Simulation summary

GGA-PBEsol run on GaKMg2S4 (I-42m, no. 121) finished: ΔHf = -1.2 eV atom⁻¹
LDA run on O6TeW (R-3, no. 148) finished: ΔHf = -1.8 eV atom⁻¹
SCAN run on Ge2HfNi2 (I4/mmm, no. 139) finished: ΔHf = -0.5 eV atom⁻¹
GAM run on AuCaSb (P6_3mc, no. 186) finished: ΔHf = -0.5 eV atom⁻¹
r²SCAN run on Ba10SrLa (I4/mmm) finished: ΔHf = 0.1 eV atom⁻¹
PET-OMAD-S (machine-learned potential) run on Ba2Ga3Sr (P-1, no. 2) finished: ΔHf = -0.4 eV atom⁻¹
PBEsol+D3 run on Au2CaGaMg (I-4m2, no. 119) finished: ΔHf = -0.6 eV atom⁻¹
TM run on Ag2FePbS4 (Fmm2) (remark: doubtful: it includes the strain energy of another functional's geometry) finished: ΔHf = -0.1 eV atom⁻¹